Crystal; Space group; Case; Functional; Surface energy σ [J m-2]
TaNb2W2Mo; Amm2; (010) surface, 9.0 Å film; DFT-PBEsol; 2.97